Simulation summary

compound & space group & method & result \\
\hline
Ti$_{2}$YSe$_{4}$ & C2/m, No. 12 & a learned potential, on a structure that the potential relaxed and DFT didn't & volume by a learned potential, on a structure that it relaxed and DFT didn't 21.67 Å³ per atom; formation energy by a learned potential, on a structure that it relaxed and DFT didn't -1.547 eV per atom; energy above rivals by a learned potential, on a structure that it relaxed and DFT didn't 78 meV per atom \\
Mn$_{3}$TlTe$_{4}$ & P6$_{3}$/mmc, No. 194 & a learned potential, on a structure that the potential relaxed and DFT didn't & volume by a learned potential, on a structure that it relaxed and DFT didn't 26.66 Å³ per atom; formation energy by a learned potential, on a structure that it relaxed and DFT didn't -0.469 eV per atom; energy above rivals by a learned potential, on a structure that it relaxed and DFT didn't 9 meV per atom \\
TaCu$_{2}$PN$_{4}$ & I-4, No. 82 & a learned potential, on a structure that the potential relaxed and DFT didn't & volume by a learned potential, on a structure that it relaxed and DFT didn't 11.03 Å³ per atom; formation energy by a learned potential, on a structure that it relaxed and DFT didn't -0.374 eV per atom; energy above rivals by a learned potential, on a structure that it relaxed and DFT didn't 112 meV per atom \\
ZnLi$_{7}$Rb$_{3}$O$_{6}$ & Cm, No. 8 & a learned potential, on a structure that the potential relaxed and DFT didn't & volume by a learned potential, on a structure that it relaxed and DFT didn't 12.37 Å³ per atom; formation energy by a learned potential, on a structure that it relaxed and DFT didn't -1.796 eV per atom; energy above rivals by a learned potential, on a structure that it relaxed and DFT didn't 46 meV per atom \\
Cs3CuO3 & P-62m & a learned potential, on a structure that the potential relaxed and DFT didn't & volume by a learned potential, on a structure that it relaxed and DFT didn't 23.84 Å³ per atom; formation energy by a learned potential, on a structure that it relaxed and DFT didn't -1.105 eV per atom; energy above rivals by a learned potential, on a structure that it relaxed and DFT didn't 100 meV per atom \\
ZrLaF$_{7}$ & Cmcm, No. 63 & a learned potential, on a structure that the potential relaxed and DFT didn't & volume by a learned potential, on a structure that it relaxed and DFT didn't 19.50 Å³ per atom; formation energy by a learned potential, on a structure that it relaxed and DFT didn't -4.105 eV per atom; energy above rivals by a learned potential, on a structure that it relaxed and DFT didn't 105 meV per atom \\
Rh$_{4}$Zr$_{4}$Lu$_{9}$Sb$_{13}$ & Cm, No. 8 & a learned potential, on a structure that the potential relaxed and DFT didn't & volume by a learned potential, on a structure that it relaxed and DFT didn't 24.83 Å³ per atom; formation energy by a learned potential, on a structure that it relaxed and DFT didn't -1.109 eV per atom; energy above rivals by a learned potential, on a structure that it relaxed and DFT didn't 60 meV per atom \\
Al$_{3}$Tl$_{2}$K$_{2}$F$_{13}$ & Pbam, No. 55 & a learned potential, on a structure that the potential relaxed and DFT didn't & volume by a learned potential, on a structure that it relaxed and DFT didn't 14.18 Å³ per atom; formation energy by a learned potential, on a structure that it relaxed and DFT didn't -3.348 eV per atom; energy above rivals by a learned potential, on a structure that it relaxed and DFT didn't 21 meV per atom \\
LaB$_{2}$N$_{3}$ & R3m, No. 160 & a learned potential, on a structure that the potential relaxed and DFT didn't & volume by a learned potential, on a structure that it relaxed and DFT didn't 11.61 Å³ per atom; formation energy by a learned potential, on a structure that it relaxed and DFT didn't -1.198 eV per atom; energy above rivals by a learned potential, on a structure that it relaxed and DFT didn't 237 meV per atom \\
CoLiGe & P6$_{3}$/mmc, No. 194 & a learned potential, on a structure that the potential relaxed and DFT didn't & volume by a learned potential, on a structure that it relaxed and DFT didn't 12.30 Å³ per atom; formation energy by a learned potential, on a structure that it relaxed and DFT didn't -0.210 eV per atom; energy above rivals by a learned potential, on a structure that it relaxed and DFT didn't 79 meV per atom \\
NbLiN$_{2}$ & P6$_{3}$/mmc, No. 194 & a learned potential, on a structure that the potential relaxed and DFT didn't & volume by a learned potential, on a structure that it relaxed and DFT didn't 10.20 Å³ per atom; formation energy by a learned potential, on a structure that it relaxed and DFT didn't -0.690 eV per atom; energy above rivals by a learned potential, on a structure that it relaxed and DFT didn't 312 meV per atom \\
VMo2C2 & Pbcn & a learned potential, on a structure that the potential relaxed and DFT didn't & volume by a learned potential, on a structure that it relaxed and DFT didn't 10.99 Å³ per atom; formation energy by a learned potential, on a structure that it relaxed and DFT didn't -0.277 eV per atom; energy above rivals by a learned potential, on a structure that it relaxed and DFT didn't 29 meV per atom \\
VNiB & Cmcm & a learned potential, on a structure that the potential relaxed and DFT didn't & volume by a learned potential, on a structure that it relaxed and DFT didn't 9.57 Å³ per atom; formation energy by a learned potential, on a structure that it relaxed and DFT didn't -0.524 eV per atom; energy above rivals by a learned potential, on a structure that it relaxed and DFT didn't 46 meV per atom \\
FeK$_{3}$F$_{5}$ & P6$_{3}$/mcm, No. 193 & a learned potential, on a structure that the potential relaxed and DFT didn't & volume by a learned potential, on a structure that it relaxed and DFT didn't 15.39 Å³ per atom; formation energy by a learned potential, on a structure that it relaxed and DFT didn't -2.748 eV per atom; energy above rivals by a learned potential, on a structure that it relaxed and DFT didn't 101 meV per atom \\
Cs2CrS2 & Ibam & a learned potential, on a structure that the potential relaxed and DFT didn't & volume by a learned potential, on a structure that it relaxed and DFT didn't 31.87 Å³ per atom; formation energy by a learned potential, on a structure that it relaxed and DFT didn't -1.090 eV per atom; energy above rivals by a learned potential, on a structure that it relaxed and DFT didn't 6 meV per atom \\
Li2ZnC2O6 & P-1 & a learned potential, on a structure that the potential relaxed and DFT didn't & volume by a learned potential, on a structure that it relaxed and DFT didn't 9.99 Å³ per atom; formation energy by a learned potential, on a structure that it relaxed and DFT didn't -1.899 eV per atom; energy above rivals by a learned potential, on a structure that it relaxed and DFT didn't 41 meV per atom \\
AlCoSi & Pnma, No. 62 & a learned potential, on a structure that the potential relaxed and DFT didn't & volume by a learned potential, on a structure that it relaxed and DFT didn't 13.18 Å³ per atom; formation energy by a learned potential, on a structure that it relaxed and DFT didn't -0.428 eV per atom; energy above rivals by a learned potential, on a structure that it relaxed and DFT didn't 22 meV per atom \\
Cr$_{2}$CsF$_{6}$ & P2$_{1}$, No. 4 & a learned potential, on a structure that the potential relaxed and DFT didn't & volume by a learned potential, on a structure that it relaxed and DFT didn't 17.36 Å³ per atom; formation energy by a learned potential, on a structure that it relaxed and DFT didn't -2.894 eV per atom; energy above rivals by a learned potential, on a structure that it relaxed and DFT didn't 36 meV per atom \\
TlMnO2 & C2/m & a learned potential, on a structure that the potential relaxed and DFT didn't & volume by a learned potential, on a structure that it relaxed and DFT didn't 13.33 Å³ per atom; formation energy by a learned potential, on a structure that it relaxed and DFT didn't -1.427 eV per atom; energy above rivals by a learned potential, on a structure that it relaxed and DFT didn't 76 meV per atom \\
CaMgVN3 & Cc & a learned potential, on a structure that the potential relaxed and DFT didn't & volume by a learned potential, on a structure that it relaxed and DFT didn't 13.47 Å³ per atom; formation energy by a learned potential, on a structure that it relaxed and DFT didn't -1.062 eV per atom; energy above rivals by a learned potential, on a structure that it relaxed and DFT didn't 30 meV per atom \\
Li3Ga2BH12 & C2 & a learned potential, on a structure that the potential relaxed and DFT didn't & volume by a learned potential, on a structure that it relaxed and DFT didn't 10.56 Å³ per atom \\
Ba2Ge5S12 & P1 & a learned potential, on a structure that the potential relaxed and DFT didn't & volume by a learned potential, on a structure that it relaxed and DFT didn't 23.63 Å³ per atom; formation energy by a learned potential, on a structure that it relaxed and DFT didn't -0.893 eV per atom; energy above rivals by a learned potential, on a structure that it relaxed and DFT didn't 47 meV per atom \\
Cs2BeCrCl6 & P21/m & a learned potential, on a structure that the potential relaxed and DFT didn't & volume by a learned potential, on a structure that it relaxed and DFT didn't 28.96 Å³ per atom; formation energy by a learned potential, on a structure that it relaxed and DFT didn't -1.916 eV per atom; energy above rivals by a learned potential, on a structure that it relaxed and DFT didn't 11 meV per atom \\
LiMnNiGe & F-43m & a learned potential, on a structure that the potential relaxed and DFT didn't & volume by a learned potential, on a structure that it relaxed and DFT didn't 12.40 Å³ per atom; formation energy by a learned potential, on a structure that it relaxed and DFT didn't -0.318 eV per atom; energy above rivals by a learned potential, on a structure that it relaxed and DFT didn't 2 meV per atom \\
Tc$_{2}$CuO$_{6}$ & P4$_{2}$/mnm, No. 136 & a learned potential, on a structure that the potential relaxed and DFT didn't & volume by a learned potential, on a structure that it relaxed and DFT didn't 10.53 Å³ per atom; formation energy by a learned potential, on a structure that it relaxed and DFT didn't -1.249 eV per atom; energy above rivals by a learned potential, on a structure that it relaxed and DFT didn't 40 meV per atom \\
RuMnCl$_{5}$ & C2/m, No. 12 & a learned potential, on a structure that the potential relaxed and DFT didn't & volume by a learned potential, on a structure that it relaxed and DFT didn't 22.64 Å³ per atom; formation energy by a learned potential, on a structure that it relaxed and DFT didn't -1.087 eV per atom; energy above rivals by a learned potential, on a structure that it relaxed and DFT didn't 31 meV per atom \\
Sb$_{2}$TeO$_{8}$ & Cmmm, No. 65 & a learned potential, on a structure that the potential relaxed and DFT didn't & volume by a learned potential, on a structure that it relaxed and DFT didn't 13.06 Å³ per atom; formation energy by a learned potential, on a structure that it relaxed and DFT didn't -1.177 eV per atom; energy above rivals by a learned potential, on a structure that it relaxed and DFT didn't 148 meV per atom \\
KAgSb2O6 & C2/m & a learned potential, on a structure that the potential relaxed and DFT didn't & volume by a learned potential, on a structure that it relaxed and DFT didn't 16.28 Å³ per atom; formation energy by a learned potential, on a structure that it relaxed and DFT didn't -1.450 eV per atom; energy above rivals by a learned potential, on a structure that it relaxed and DFT didn't 102 meV per atom \\
SrY2TiO6 & P21 & a learned potential, on a structure that the potential relaxed and DFT didn't & volume by a learned potential, on a structure that it relaxed and DFT didn't 14.42 Å³ per atom; formation energy by a learned potential, on a structure that it relaxed and DFT didn't -3.637 eV per atom; energy above rivals by a learned potential, on a structure that it relaxed and DFT didn't 94 meV per atom \\
LaMnPt & Pnma & a learned potential, on a structure that the potential relaxed and DFT didn't & volume by a learned potential, on a structure that it relaxed and DFT didn't 21.99 Å³ per atom; formation energy by a learned potential, on a structure that it relaxed and DFT didn't -0.695 eV per atom; energy above rivals by a learned potential, on a structure that it relaxed and DFT didn't 54 meV per atom \\
Mo$_{2}$MnK$_{6}$O$_{11}$ & P-1, No. 2 & a learned potential, on a structure that the potential relaxed and DFT didn't & volume by a learned potential, on a structure that it relaxed and DFT didn't 17.72 Å³ per atom; formation energy by a learned potential, on a structure that it relaxed and DFT didn't -2.053 eV per atom; energy above rivals by a learned potential, on a structure that it relaxed and DFT didn't 74 meV per atom \\
TcVB & P-62m, No. 189 & a learned potential, on a structure that the potential relaxed and DFT didn't & volume by a learned potential, on a structure that it relaxed and DFT didn't 11.00 Å³ per atom; formation energy by a learned potential, on a structure that it relaxed and DFT didn't -0.514 eV per atom; energy above rivals by a learned potential, on a structure that it relaxed and DFT didn't 71 meV per atom \\